Simulation summary

When the fluorine–hydrogen complex (F$_{i}$–H$_{i}$) in cubic CaF$_{2}$ (in the q = 0 charge state) is calculated with r2SCAN (remark: such values missed their lab check, which had only other elements), the initial-state Ca 2p binding-energy shift from the perfect crystal (mean over 3 atoms 2.9 Å from the defect's centre) is 0.19 eV.